First-principles data

N12 gives a neutral Ca-on-Al antisite in CaPt2AlGe [P4/nmm] (30-atom cell) a density of states N(E) averaged over approximately EF ± 0.4 eV of 0.515 states/eV per atom. PBEsol gives NiAu4Ag [P4/mmm] a density of states N(E) averaged over approximately EF ± 0.2 eV of 0.474 states/eV per atom, an arithmetic mean of the Voigt and Reuss shear moduli of 35.29 GPa, a Hill-averaged Young's modulus of 98.97 GPa, an elastic constant C11 of 209.2 GPa, an elastic constant C12 of 136.2 GPa and an elastic constant C13 of 160.9 GPa. r²SCAN predicts that MgCd5Y3Ag3 [Imm2] has an average bond length from Cd to its 8 closest atoms of 3.038 Å. PBEsol gives the point defect Cd_Ag in CrAg3Se4 [P-43m] (8.33% Cd substitution) a density of states N(E) averaged over approximately EF ± 0.4 eV of 0.406 states/eV per atom, a degree of spin polarisation around EF of 60.32 %, a cell spin magnetic moment of 5.09 μ_B and a maximum local spin moment of 1.776 μ_B. vdW-DF3-opt2 gives the (101) facet of TiNb4Ge3 [I4/mcm] (11.2 Å thin film) (remark: doubtful: it includes the strain energy of another functional's geometry) a surface energy σ of 2.11 J/m². r²SCAN predicts that Ca4Al3GaO10 [Cm] has a volumetric mass density of 3.789 g/cm³, an average nearest-neighbour interatomic distance of 1.936 Å, an a of 7.522 Å, a unit-cell parameter b of 14.59 Å, a lattice constant c of 5.238 Å and a β (conventional cell) of 134.1 °. AM05 gives Sb substituting for Si (next to 4 Ni, 2 Rh and 4 Si) in RhNiSi2 [P4mm] (1 in 16) (remark: doubtful: it includes the strain energy of another functional's geometry) a substitution energy E_sub of 1.53 eV. PBEsol+SOC predicts that the (11-20) facet of IrCo [P-6m2] (5.3 Å thin film) has a computed VBM–CBM gap of 0.00 eV.